First-principles data

Task: estimate the DFT (PBEsol) result for PbSrBr (R-3m).
Answer: formation energy -1.30 eV/atom

Task: estimate the r2SCAN+rVV10 result for Fe2Mn2Sc4Si3Ge (Pm) (SL with (m, n) = (2, 2)) (remark: doubtful: it includes the strain energy of another functional's geometry).
Answer: formation energy -0.65 eV/atom

Task: estimate the MS0 result for Hf3GeN (Cmcm) (remark: doubtful: it includes the strain energy of another functional's geometry).
Answer: formation energy -1.16 eV/atom

Q: What does DFT (LDA) give for A15 Mo3Ge (Pm-3n) (remark: doubtful: it includes the strain energy of another functional's geometry)?
A: The formation energy is -0.20 eV/atom.
As measured, it has a formation enthalpy of -21 kJ/mol.

Task: estimate the DFT (PBEsol) result for Ni3Fe3C2 (P321) (SL with (m, n) = (1, 1)).
Answer: formation energy 0.07 eV/atom

Q: What does LAK give for Sn2Ge2SPoTe2 (Fmm2) (SL with (m, n) = (1, 1)) (remark: doubtful: it includes the strain energy of another functional's geometry)?
A: The formation energy is -0.03 eV/atom.

Q: What does DFT (r2SCAN) give for SnAlTi6 (P-3m1) (SL with (m, n) = (2, 2))?
A: The formation energy is -0.32 eV/atom.

Q: What does DFT (r2SCAN) give for InAgSeTe (R3m)?
A: The formation energy is -0.35 eV/atom.

Task: estimate the OFR2 result for NiHf4 (I4/mmm) (remark: doubtful: it includes the strain energy of another functional's geometry).
Answer: formation energy -0.16 eV/atom

Q: What does LAK give for TaNbB3 (Amm2) (1 + 1 superlattice) (remark: doubtful: it includes the strain energy of another functional's geometry)?
A: The formation energy is -0.78 eV/atom.

Task: estimate the BLYP result for Ga4WCrTi4 (P4/m) (remark: doubtful: it includes the strain energy of another functional's geometry).
Answer: formation energy -0.18 eV/atom

Q: What does AM05 give for GaPd2SrSi (P4/nmm) (remark: doubtful: it includes the strain energy of another functional's geometry)?
A: The formation energy is -0.77 eV/atom.

Q: What does hybrid DFT (HSE06) give for PdCoSi2 (Pmn2_1) (SL with (m, n) = (2, 2))?
A: The formation energy is -0.47 eV/atom.

Q: What does r2SCAN+rVV10 give for TiAlB4 (P6/mmm) (2 + 2 superlattice) (remark: doubtful: it includes the strain energy of another functional's geometry)?
A: The formation energy is -0.56 eV/atom.

Task: estimate the MACE-MPA-0 (machine-learned potential) result for PdPtW (Imm2).
Answer: formation energy -0.26 eV/atom

Q: What does DFT (r2SCAN) give for Y2CS (R3m)?
A: The formation energy is -1.51 eV/atom.